BaNiO2, (100)-oriented film, ≈14 Å thick, O → Se substitution at the outermost O sites | HSE | largest atomic spin magnetic moment 0.237 μB
S4SnZr in Pmn2_1, #31 | HSE | calculated Eg 0.94 eV
RuO2 in P42/mnm, (100) surface, 4.5 Å film | r²SCAN | DOS near EF (about ±0.2 eV) 0.844 states/eV per atom
ScMoO2 in R-3m | r²SCAN | lattice constant a 3.045 Å | cell parameter along the c axis 18.88 Å | volumetric mass density 5.681 g cm⁻³ | average nearest-neighbor distance ⟨dNN⟩ 2.056 Å | closest atom–atom distance 2.050 Å
Ca3Sc2HfAs6 in C2/m, neutral As vacancy (site 2 of 2), 36-atom cell | GGA-PBEsol | DOS near EF (about ±0.4 eV) 0.302 states/eV per atom
Co2PtRh, (100)-oriented film, ≈7 Å thick, Co → Al substitution at the outermost Co sites | r²SCAN | work function 4.79 eV
AgPb2ClBr4 in C2/m | MACE-MPA-0+D3(BJ) (machine-learned potential) | Voigt–Reuss–Hill shear modulus 12.09 GPa | Young's modulus (Voigt–Reuss–Hill average) 32.75 GPa | polycrystalline Poisson's ratio ν (Hill average) 0.354 | longitudinal sound speed in the polycrystalline material 2.851 km/s | transverse wave speed cT in a polycrystalline solid 1.355 km/s | Debye characteristic temperature from elastic data 150.1 K
GaRuU (10-10) in P-62m, #189, 11.6 Å thick | GGA-PBEsol | average nearest-neighbor distance ⟨dNN⟩ 2.610 Å | separation of the film's two opposite outermost atomic planes 10.12 Å | closest atom–atom distance 2.517 Å
AgF6GaRb (1 0 0) in C2, #5, 11.5 Å thick | HSE | E_vac − E_CBM 7.44 eV
MgRh3B in C2, Cd substituting for Mg, 1 in 6 | r2SCAN+SOC | DOS near EF (about ±0.4 eV) 0.639 states/eV per atom
V4Cr2Mn3 in P-3m1, (10-10) surface, 13.9 Å film | HSEsol | DOS near EF (about ±0.2 eV) 0.453 states/eV per atom
ordered SnS1.5Te0.5 in P1, #1, V_S^0 defect (site 2 of 6), calculated in a cell of 24 atoms | r2SCAN+D3(BJ) | DOS near EF (about ±0.4 eV) 0.147 states/eV per atom
Se10Sn2Ti2Zr, Ga_Sn defect in a sheet, on 1 of 6 sublattice sites | GGA-PBEsol | work function 5.59 eV
AsSe3Sn in R3m, #160 | r2SCAN+D3(BJ) | heat of formation -0.23 eV per atom
CoPdNi2 in I-4m2 | PET-OMat-S (machine-learned potential) | heat of formation 0.04 eV per atom
Ge4IrRh (1 1 0) in I4_1/amd, #141, 6.2 Å thick | DFT-LDA | DOS near EF (about ±0.2 eV) 0.503 states/eV per atom
In3Se (10-10) in R-3m, #166, 6.8 Å thick | GGA-PBEsol | calculated Eg 0.00 eV
Y2Pt in Pnma, (001) surface, 17.4 Å film | r²SCAN | surface energy σ 1.03 J/m²
BiKS2 in P-3m1, #164, V_K^0 defect, calculated in a cell of 36 atoms | r²SCAN | average outward movement of the atoms coordinating the defect site 0.041 Å | maximum host-atom displacement 0.095 Å
C4OTi5 (0 0 1) in Immm, #71, 22.8 Å thick | HSE (remark: doubtful) | work function 3.46 eV
AgAuScY (1 1 0) in P4mm, #99, 4.9 Å thick | r2SCAN+SOC | work function 3.39 eV
Ag4TeO5 in I4/m, (001) surface, 7.8 Å film | SevenNet-0 (machine-learned potential) | surface energy σ 0.35 J/m²
CuScSe4Zr in Imma, #74, Sr_Sc defect, on 1 of 4 sublattice sites | r²SCAN | lattice constant a 7.755 Å | b lattice parameter 7.839 Å | cell parameter along the c axis 11.06 Å | average distance from the dopant site to its 6 nearest neighbors 2.979 Å | relative change in volume per atom 3.110 %
AuGa7La2 in P-4m2, #115, Ga_La^0 defect, 30-atom cell, chemical potentials of the pure elements | r2SCAN+SOC (remark: doubtful: it includes the strain energy of another functional's geometry) | defect formation enthalpy ΔHf 3.84 eV
Ge2NaPd3 in Imma, #74, Au_Pd defect (site 2 of 2), on 1 of 18 sublattice sites | r2SCAN+SOC | DOS near EF (about ±0.4 eV) 0.233 states/eV per atom
Cu8Pd (1 0 0) in I4/mmm, #139, 7.6 Å thick | GGA-PBEsol | surface energy σ 1.92 J/m²
Mn2CoAl in P4mm, (110) surface, 6.0 Å film | r²SCAN | work function 4.50 eV
Br6Ca2Pb (10-11) in P-31m, #162, 9.0 Å thick | HSE12 (remark: doubtful: it includes the strain energy of another functional's geometry) | surface energy σ 0.16 J/m²
Mg5MnS6 in C2/m, #12, Fe_Mn defect, on 1 of 4 sublattice sites | r²SCAN | lattice constant a 6.361 Å | b lattice parameter 11.03 Å | cell parameter along the c axis 6.361 Å | average distance from the dopant site to its 6 nearest neighbors 2.566 Å | relative change in volume per atom -0.324 %
CuSbS2 in C2/c, (110) surface, 9.8 Å film | GGA-PBEsol | E_vac − E_CBM 4.56 eV; vs lab value: CuSbS2 (phase not stated): electron affinity = 3.43 eV (measured ionisation energy minus 300 K indirect gap, XPS and optical absorption)
Al2NiO8Pt in Pmmm, #47 | TPSS | volume 9.6 Å^3/atom
Cs2ZnSnTe3Se in Cm | PET-OMat-S (machine-learned potential) | bulk modulus K 14 GPa